Computed values

harmonic transition-state theory on rev-vdW-DF2 gives the reaction MoCp2Cl2* + O* → Mo(cyclo[CCHCHCHCH])CpCl2* + OH* on Mo(110) (remark: this method missed its lab check on barriers; an adsorbate's ring lies on the surface, and has nearly left its metal; the path may rise further; the barrier may be far too high, as the path may not begin at the reactant's lowest pose; only an estimate, as no saddle converged; further bonds break past the saddle) a base-10 logarithm of the per-site reverse rate constant in s⁻¹ at 300 °C and unit coverages of -18.3. r2SCAN on r2SCAN+rVV10 geometries predicts that a C atom (in C4H10AlO; bonded to 3 H and C; one of 2 alike) of the adsorbed product of the step O-H* + AlMe2(OiPr) → O-AlMe(OiPr)* + CH4 on ($\bar{1}$11)-oriented monoclinic HfO$_2$ with a hydroxylated surface holding 2.3 terminal OH, 2.3 bridged OH and 2.3 H$_2$O per square nanometre (coverage 0.76 per nm²) (remark: the product may have lower forms) has a C Bader charge (ground state) of 0.00 e, a net Bader charge of the core-ionized carbon atom, core-hole charge included of -1.10 e, a Bader electrons gained by the adsorbate upon core-hole creation (overestimates the charge transfer) of 0.10 and an initial-state C 1s CLS range over like atoms (max − min) of 0.12 eV. RPBE predicts that substitutional Al on the Mo sublattice at the (211) twin boundary in C11b MoSi$_2$ (one solute atom per 0.85 nm²) (remark: not checked against measurements) has an E$_{seg}$ at the most stable segregation site, relative to a substitutional site in bulk MoSi$_2$ (negative if bound) of -1.28 eV. ωB97X-D3(BJ) gives the TS for gas-phase protolytic ligand exchange between MoF$_6$ and CH$_3$C(O)OH forming Mo(CH$_3$C(O)O)F$_5$ with release of HF (singlet path) a breaking molybdenum–fluorine bond distance of 2.80 Å, a Mo-F Mayer bond order (breaking bond) of 0.21, a breaking hydrogen–oxygen bond distance of 1.61 Å, a H-O Mayer bond order (breaking bond) of 0.12, a forming Mo–O bond length of 1.89 Å and a BO_Mayer(Mo–O) of the forming bond of 0.90.